Calculated properties

1. La2RhIrGa [P4/nmm]: DFT-r2SCAN volume 24.3 Å³/atom
2. Ga6HfV6 [Immm, orthorhombic]: DFT-r2SCAN states at Fermi level with spin-orbit coupling 0.55 per eV per atom
3. Ge2RhRuY [I-4m2, tetragonal]: DFT-r2SCAN plasma frequency 4.75 eV, rms Fermi velocity 6.62 ×10⁵ m/s, resistivity times mean free path 14.8 ×10⁻¹⁶ Ω m², lowest plasma frequency 3.99 eV, highest plasma frequency 5.99 eV, resistivity times mean free path along best axis 9.43 ×10⁻¹⁶ Ω m²
4. Ca3Co2Te2O12 [P1]: DFT-HSE06 computed least direct gap 3.02 eV, computed band gap with spin-orbit coupling 2.90 eV
5. C15H19BBr2Fe [P-1, triclinic]: r²SCAN+rVV10 formation energy -0.12 eV/atom
6. Ir3MnTi4 [I4/mmm, tetragonal]: DFT-r2SCAN interband ε2 (0.5 eV) 78, interband ε2 (0.75 eV) 35, interband ε2 (1 eV) 24, interband ε2 (1.25 eV) 21, interband ε2 (1.5 eV) 22, interband ε2 (2 eV) 31
7. B7TaY3 [Cmcm, orthorhombic]: DFT-r2SCAN mean Bader basin volume (Y) 14.0 Å³, mean Bader basin volume (Ta) 12.8 Å³, mean Bader basin volume (B) 11.5 Å³
8. AlBa2S6Ta [R-3m, rhombohedral]: DFT-r2SCAN field gradient Vzz (Ta) -2.61 ×10²¹ V/m², field gradient's asymmetry (Ta) 0.00, quadrupole coupling size (Ta) 200 MHz, highest NQR line (Ta) 42.9 MHz
9. CoPt2W [I4/mmm, tetragonal]: DFT-r2SCAN mean Bader charge (W) 1.13 e, mean Bader charge (Co) 0.30 e, mean Bader charge (Pt) -0.72 e
10. AuGe2LaNi [I-4m2, tetragonal]: DFT-r2SCAN nearest neighbours (Au–Ge) 2.52 Å, nearest neighbours (Ni–Ge) 2.52 Å, nearest neighbours (La–Ge) 3.31 Å
11. AsCaNa [F-43m, cubic]: r²SCAN+rVV10 shifted to the HSE06 gap refractive index at long wavelengths 2.47, electronic permittivity 6.09, refractive index at 589 nm 2.84, onset of direct absorption at 1 per μm 2.43 eV, computed onset above band gap 0.08 eV, onset of direct absorption at 10 per μm 2.58 eV
12. BiIr2SbZr2 [Pm, monoclinic]: DFT-r2SCAN electron effective mass 0.25 m_e
13. C21H19N3O4 [P1, triclinic]: r²SCAN+rVV10 shear modulus 4.7 GPa, Young's modulus 12.7 GPa, Poisson ratio 0.34, density 1.45 g/cm³, hydrostatic bulk modulus 12.2 GPa, universal anisotropy index 3.9
14. GaHf2Ru5Si2 [P4/mbm, tetragonal]: DFT-r2SCAN resistivity times mean free path along worst axis 45.6 ×10⁻¹⁶ Ω m²
15. Cu2Lu2O5 [Pna21, orthorhombic]: DFT-r2SCAN mean Bader basin volume (Lu) 11.9 Å³, mean Bader basin volume (Cu) 11.0 Å³, mean Bader basin volume (O) 13.3 Å³
16. BaZrTeO6 [P-31c]: r²SCAN with spin–orbit coupling valence spin splitting 0.00 meV, valence spin splitting coefficient α 0.00 eV Å, conduction spin splitting 0.00 meV, conduction spin splitting coefficient α 0.00 eV Å